crystal; symmetry; functional; result
Ti3CoZn2; P4/mmm; r2SCAN; "imaginary part of the interband dielectric function at 3 eV 17; imaginary part of the interband dielectric function at 5 eV 6.8"
Ba4TeSe3; Pmmm; r2SCAN+rVV10 shifted to the HSE06 gap; "calculated onset–gap separation (E_onset − E_gap) 0.24 eV; optical absorption edge at 10 μm⁻¹ (direct transitions only) 3.09 eV; linear absorption coefficient (direct transitions, 589 nm) 0.00 per μm; maximum theoretical PV efficiency for a 0.5-micrometer-thick absorber (direct absorption only) 7.2 %"
GaCu₂Sc₈; C2/m; r2SCAN; bulk elastic modulus 67 GPa
Ga₂PdBr₄Cl₄; C2/m; r2SCAN + SOC; "spin-orbit-induced spin splitting in the valence band 0.00 meV; valence-band spin-splitting coefficient α 0.00 eV Å; magnitude of the conduction-band spin splitting 0.00 meV; spin-splitting strength α in the conduction band 0.00 eV Å"
Pd₂As; Cmc2₁; r2SCAN; "unscreened Drude plasma energy 2.94 eV; minimum unscreened plasma energy over polarizations 2.89 eV; lowest plasmon energy 17.73 eV; −ε_1/ε_2 at 633 nm 0.23; total solar absorptance of an opaque surface 39 %; visible light transmission (VLT) through a 10 nm film 24 %"
Zr2Ir3Pt3; Pmmm; r2SCAN; "unscreened Drude plasma energy 5.02 eV; minimum unscreened plasma energy over polarizations 4.50 eV; lowest plasmon energy 13.35 eV; total solar absorptance of an opaque surface 44 %; visible light transmission (VLT) through a 10 nm film 19 %; spectral width of the hyperbolic regime 0.00 eV"
Al₂GaLa; Ama2; r2SCAN; "n(La 5d) per atom summed over filled states 2.4; centroid of the occupied La 5d PDOS (E_F = 0) -1.89 eV; n(La 4f) per atom summed over filled states 0.1; centroid of the occupied La 4f PDOS (E_F = 0) -1.29 eV; n(Ga 4s) per atom summed over filled states 1.1; centroid of the occupied Ga 4s PDOS (E_F = 0) -5.91 eV"
In₃Ba₉N₂; P6₃/mmc; r2SCAN; net magnetization 0.16 μ_B/atom
C₁₉H₁₃IN₂O₂; P2₁; HSE06; calculated bandgap energy 3.46 eV
ZnAu₂Cu; I4̄m2; r2SCAN; "n(Cu 3d) per atom summed over filled states 9.8; centroid of the occupied Cu 3d PDOS (E_F = 0) -2.65 eV; n(Au 5d) per atom summed over filled states 9.8; centroid of the occupied Au 5d PDOS (E_F = 0) -4.96 eV; n(Zn 3d) per atom summed over filled states 10; centroid of the occupied Zn 3d PDOS (E_F = 0) -7.76 eV"
PtS₂Cl₆; P1̄; r2SCAN+rVV10; "d_NN(S–Cl) 2.03 Å; d_NN(Pt–S) 2.26 Å; d_NN(Pt–Cl) 2.31 Å"
AuMn₃Ti₄; P4/mmm; r2SCAN; "spectral position of the reflectivity minimum 420 nm; reflectance at the dip 51 %"